Simulation summary

Within PBEsol, tetragonal ZrTaV$_2$GeSi [P4mm] ((1+1) SL) is found to have a density of states within about 0.4 eV of the Fermi level of 0.487 states/eV per atom.
orthorhombic SrCuO$_2$ was studied in WC, where its density of states within about 0.4 eV of the Fermi level equals 0.178 states/eV per atom.
Within HSE06, tetragonal CrB is found to have a density of states within about 0.4 eV of the Fermi level of 0.391 states/eV per atom.
orthorhombic HfZr$_2$AlN [Cmcm] was studied in optB86b-vdW, where its density of states within about 0.4 eV of the Fermi level equals 0.589 states/eV per atom.
orthorhombic SrCaIr$_2$O$_6$ [Amm2] ((1+1) SL) was studied in LDA, where its density of states within about 0.4 eV of the Fermi level equals 0.495 states/eV per atom.
Within BLYP, PtRhIn4 [P4/mmm] (1 + 1 superlattice) is found to have a density of states within about 0.4 eV of the Fermi level of 0.456 states/eV per atom.
orthorhombic Au$_3$InBiSb [Cmme] ((2+2) SL) was studied in PBEsol, where its density of states within about 0.4 eV of the Fermi level equals 0.450 states/eV per atom.
Within MS-B86bl, rhombohedral Hg$_4$SrBi$_2$ [R$\bar{3}$m] is found to have a density of states within about 0.4 eV of the Fermi level of 0.339 states/eV per atom.